Computed values

CuNiO2 (space group P63/mmc)
functional: HSE
calculated band gap: 0.00 eV
experiment: CuNiO2 (phase not stated): band gap 2.4 eV (sol-gel film, grain size 115 nm)

Mg4CuAg2 (space group R-3m)
functional: r²SCAN
partial DOS of Cu 3d states at E_F per eV and Cu atom: 0.053
partial DOS of Ag 4d states at E_F per eV and Ag atom: 0.020